Calculated properties

| Crystal | System | Theory | Remark | Rh 3d5/2 binding energy (referenced to the Fermi level, calibrated to one measured line) [eV] | Rh 3d5/2 binding energy shift relative to the substrate peak [eV] | ΔBE_initial(Rh 3d5/2) vs. substrate peak [eV] | Final-state component of the Rh 3d5/2 CLS (referenced to the substrate line) [eV] |
|---|---|---|---|---|---|---|---|
| bare Rh(111) surface | surface Rh atom (bonded to 9 Rh, and to C of the adsorbate; 0.1 Å above the adsorbate-free surface's top heavy atom) beside intact adsorbed CF3COOH, surface concentration Γ = 1.01 nm⁻² | r²SCAN ΔSCF on r²SCAN+rVV10 geometries | its lab check passed, but had no case like this | 307.07 | -0.15 | -0.44 | 0.29 |